HSE gives AgBi2F12 (P-1) a sizes of the largest moments within atomic spheres (Ag) of 0.66 μB.

r²SCAN predicts that Ga2Ni8P (Immm) has a states at the Fermi level per eV per atom of its element (Ni 3d) of 0.60, a states at the Fermi level per eV per atom of its element (Ga 4s) of 0.037, a states at the Fermi level per eV per atom of its element (Ga 4p) of 0.26 and a states at the Fermi level per eV per atom of its element (P 3p) of 0.27.

r2SCAN+SOC gives C26H39Cl2N2O4Sc (C2) a valence spin splitting of 0.00 meV and a conduction spin splitting of 1 meV.

r²SCAN gives Gd3ReO8 (P21/c) a mean Bader basin volume (Gd) of 14.0 Å³, a mean Bader basin volume (Re) of 8.5 Å³ and a mean Bader basin volume (O) of 12.5 Å³.

r2SCAN shifted to the HSE06 gap predicts that Na2Cu2ThSe4 (C2/m) has a refractive index at long wavelengths of 2.56, an electronic permittivity of 6.53, a refractive index at 589 nm of 2.87, a birefringence at long wavelengths of 0.181, a birefringence at 589 nm of 0.285 and an onset of direct absorption at 1 per μm of 2.14 eV.

r²SCAN predicts that Au2ScZn2 (I4/mmm) has a reflectance (450 nm) of 56 %, a reflectance (550 nm) of 56 %, a reflectance (633 nm) of 64 % and a reflectance (650 nm) of 66 %.

r²SCAN predicts that Co2Ge2Zr (I4/mmm) (remark: metallic, and in good metals electrons carry most of the heat) has a bulk over shear modulus of 2.05, a longitudinal sound speed of 5.67 km/s, a transverse sound speed of 3.08 km/s, a mean sound speed of 3.44 km/s, a Debye temperature of 419 K and a minimum lattice thermal conductivity of 1.1 W/(m K).

r2SCAN+rVV10 gives AlCa2Cu (R3m) a bulk modulus of 27 GPa.